Simulation summary

- amorphous InGaZnO4, Zn atom (bonded to 4 O; 3.71 Å from the defect) at interstitial H (charge -1; as a hydroxyl; nearest metals Zn at 2.3 Å, Ga at 2.4 Å, Zn at 2.6 Å, Ga at 2.7 Å and Zn at 2.7 Å): HSE06 on r2SCAN geometries (remark: such values missed their lab check; a learned potential made the glass; the structure isn't a minimum in HSE06; it may ionize in a larger cell; metals trap two of the electrons, and in HSE06 such forms are almost never as stable as charge +1; includes a lasting rearrangement of the glass) quadrupole coupling C_Q of ⁶⁷Zn 20.9 MHz
- amorphous In-Ga-Zn oxide (In:Ga:Zn = 1:4:1), Zn atom (bonded to 5 O; to 4 O without the defect; 3.78 Å from the defect) at interstitial H (charge -1; as a hydroxyl; nearest metals Ga at 2.4 Å, Zn at 2.5 Å, Zn at 2.5 Å, Ga at 2.8 Å and In at 3.0 Å): LAK on r2SCAN geometries (remark: such values missed their lab check; a learned potential made the glass; it may ionize in a larger cell; metals trap two of the electrons, and in HSE06 such forms are almost never as stable as charge +1) quadrupole coupling C_Q of ⁶⁷Zn -18.0 MHz
- amorphous indium gallium zinc oxide with an atomic ratio of In:Ga:Zn = 1:1:4, Zn atom (bonded to 5 O; to 4 O without the defect; 2.74 Å from the defect) at interstitial H (charge +1; as a hydroxyl; nearest metals Zn at 2.3 Å, Zn at 2.4 Å, Zn at 2.4 Å, Zn at 2.6 Å and Zn at 2.7 Å): LAK on r2SCAN geometries (remark: such values missed their lab check; a learned potential made the glass; includes a lasting rearrangement of the glass) quadrupole coupling C_Q of ⁶⁷Zn 23.2 MHz
- amorphous indium gallium zinc oxide with an atomic ratio of In:Ga:Zn = 3:1:2, Zn atom (bonded to 4 O; 2.97 Å from the defect) at an O vacancy holding one H (charge +1; as H on metal; the missing O was bonded to 1 In, 1 Ga and 2 Zn; nearest metals Ga at 1.7 Å, In at 2.2 Å, Zn at 2.9 Å, Zn at 3.0 Å and Zn at 3.0 Å): HSE06 on r2SCAN geometries (remark: such values missed their lab check; a learned potential made the glass; includes a lasting rearrangement of the glass) quadrupole coupling C_Q of ⁶⁷Zn 28.3 MHz
- amorphous indium gallium zinc oxide with an atomic ratio of In:Ga:Zn = 2:1:2, Zn atom (bonded to 4 O; 3.65 Å from the defect) at an O vacancy holding one H (charge +1; as H on metal; the missing O was bonded to 2 Ga and 1 Zn; nearest metals Ga at 1.8 Å, Zn at 2.1 Å, Ga at 2.3 Å, Zn at 2.9 Å and In at 3.2 Å): HSE06 on r2SCAN geometries (remark: such values missed their lab check; a learned potential made the glass; the sign means little, as η is near 1) quadrupole coupling C_Q of ⁶⁷Zn -14.2 MHz
- non-crystalline In-Zn oxide of metal composition In:Zn = 1:3, Zn atom (bonded to 4 O at 1.93 to 2.07 Å), sample 2, generated by quenching, no defect introduced: HSE06 on r2SCAN geometries (remark: such values missed their lab check; a learned potential made the glass) quadrupole coupling C_Q of ⁶⁷Zn 22.7 MHz
- non-crystalline In-Zn oxide of metal composition In:Zn = 1:1, Zn atom (bonded to 4 O at 1.92 to 2.11 Å), sample 1, generated by quenching, no defect introduced: r2SCAN with semicore states (remark: such values missed their lab check; a learned potential made the glass) quadrupole coupling C_Q of ⁶⁷Zn 24.8 MHz
- amorphous indium gallium zinc oxide with an atomic ratio of In:Ga:Zn = 1:3:6, Zn atom (bonded to 3 O; to 4 O without the defect; 2.52 Å from the defect) at an O vacancy (charge 0; the missing O was bonded to 1 Ga and 3 Zn; nearest metals Ga at 1.6 Å, Zn at 1.6 Å, Zn at 1.9 Å, Zn at 2.5 Å and Zn at 3.3 Å): r²SCAN (remark: such values missed their lab check; a learned potential made the glass) quadrupole coupling C_Q of ⁶⁷Zn 48.9 MHz, field-gradient asymmetry η 0.02
- amorphous indium gallium zinc oxide with an atomic ratio of In:Ga:Zn = 3:1:1, Zn atom (bonded to 4 O; 2.83 Å from the defect) at an O vacancy holding two H (charge +2; as one H on metal and a hydroxyl; the missing O was bonded to 1 In and 3 Zn; nearest metals In at 2.0 Å, Zn at 2.1 Å, Zn at 2.3 Å, Zn at 2.8 Å and Zn at 3.1 Å): r²SCAN (remark: such values missed their lab check; a learned potential made the glass) quadrupole coupling C_Q of ⁶⁷Zn 22.4 MHz, field-gradient asymmetry η 0.17
- amorphous indium gallium zinc oxide with an atomic ratio of In:Ga:Zn = 1:2:1, Zn atom (bonded to 4 O at 1.87 to 2.15 Å), sample 4, generated by quenching, no defect introduced: r2SCAN with semicore states (remark: such values missed their lab check; a learned potential made the glass) quadrupole coupling C_Q of ⁶⁷Zn -38.8 MHz
- amorphous indium gallium zinc oxide with an atomic ratio of In:Ga:Zn = 4:2:3, Zn atom (bonded to 4 O at 1.89 to 2.11 Å), sample 5, generated by quenching, no defect introduced: r²SCAN (remark: such values missed their lab check; a learned potential made the glass) quadrupole coupling C_Q of ⁶⁷Zn -21.1 MHz, field-gradient asymmetry η 0.71
- non-crystalline In-Zn oxide of metal composition In:Zn = 5:1, Zn atom (bonded to 5 O at 1.93 to 2.41 Å), sample 1, generated by quenching, no defect introduced: r2SCAN with semicore states (remark: such values missed their lab check; a learned potential made the glass) quadrupole coupling C_Q of ⁶⁷Zn 32.2 MHz
- amorphous indium gallium zinc oxide with an atomic ratio of In:Ga:Zn = 2:1:1, Zn atom (bonded to 4 O and 1 H; to 4 O without the defect; 1.87 Å from the defect) at interstitial H (charge -1; as H on metal; nearest metals In at 1.8 Å, Zn at 1.9 Å, Zn at 1.9 Å, Zn at 2.3 Å and Ga at 3.2 Å): HSE06 on r2SCAN geometries (remark: such values missed their lab check; a learned potential made the glass; usually not the lowest form at this charge) quadrupole coupling C_Q of ⁶⁷Zn 21.5 MHz
- non-crystalline Ga-Zn oxide of metal composition Ga:Zn = 1:5, Zn atom (bonded to 4 O at 1.91 to 1.97 Å), sample 1, generated by quenching, no defect introduced: r²SCAN (remark: such values missed their lab check; a learned potential made the glass) quadrupole coupling C_Q of ⁶⁷Zn -18.9 MHz, field-gradient asymmetry η 0.68
- non-crystalline In-Zn oxide of metal composition In:Zn = 1:5, Zn atom (bonded to 4 O; 3.99 Å from the defect) at an O vacancy (charge +2; the missing O was bonded to 4 Zn; nearest metals Zn at 2.1 Å, Zn at 2.5 Å, Zn at 2.6 Å, Zn at 2.7 Å and Zn at 3.7 Å): r²SCAN (remark: such values missed their lab check; a learned potential made the glass; includes a lasting rearrangement of the glass) quadrupole coupling C_Q of ⁶⁷Zn -24.8 MHz, field-gradient asymmetry η 0.27
- non-crystalline Ga-Zn oxide of metal composition Ga:Zn = 1:1, Zn atom (bonded to 4 O; 3.46 Å from the defect) at interstitial H (charge -1; as a hydroxyl; nearest metals Ga at 2.4 Å, Zn at 2.4 Å, Zn at 2.7 Å, Zn at 3.1 Å and Zn at 3.2 Å): LAK on r2SCAN geometries (remark: such values missed their lab check; a learned potential made the glass; metals trap two of the electrons, and in HSE06 such forms are almost never as stable as charge +1; includes a lasting rearrangement of the glass) quadrupole coupling C_Q of ⁶⁷Zn 28.7 MHz
- amorphous In-Zn oxide (In:Zn = 2:1), Zn atom (bonded to 5 O; 2.50 Å from the defect) at interstitial H (charge -1; as a hydroxyl; nearest metals Zn at 2.3 Å, Zn at 2.5 Å, In at 2.7 Å, In at 2.9 Å and In at 2.9 Å): r²SCAN (remark: such values missed their lab check; a learned potential made the glass; it may ionize in a larger cell; metals trap two of the electrons, and in HSE06 such forms are almost never as stable as charge +1; includes a lasting rearrangement of the glass) quadrupole coupling C_Q of ⁶⁷Zn 15.4 MHz, field-gradient asymmetry η 0.43
- amorphous indium gallium zinc oxide with an atomic ratio of In:Ga:Zn = 2:3:1, Zn atom (bonded to 5 O at 1.94 to 2.15 Å), sample 1, generated by quenching, no defect introduced: r²SCAN (remark: such values missed their lab check; a learned potential made the glass) quadrupole coupling C_Q of ⁶⁷Zn -14.9 MHz, field-gradient asymmetry η 0.84